a shorted capacitor of polar (Pca21) ZrO2 (001) between Mo(110) electrodes, 8 cation planes thick, bcc Mo strained to fit the film, abrupt single-domain model, polarization counted from cubic fluorite, with 1/2 O removed and 1/2 N added for each outermost cation at its top interface, polarized toward the top interface / r²SCAN+rVV10 (remark: not checked against measurements; includes any change in the interface's reconstruction) / energy change from the stoichiometric interface (relative to O2 and N2 at 0 K, uncorrected): 2.12 eV per O replaced